Q: What does GGA-PBEsol give for a (11$\bar{2}$0)-oriented AlTa$_{2}$C surface [R3m] (6.1 Å film)?
A: The work function is 3.83 eV.

Task: estimate the r²SCAN result for a (110)-oriented SnRuMnTi surface [F$\bar{4}$3m] (8.7 Å film) (remark: doubtful).
Answer: density of states within about 0.2 eV of the Fermi level 0.610 states/eV per atom, spin polarisation near the Fermi level -10.79 % and largest spin moment on one atom 3.775 μB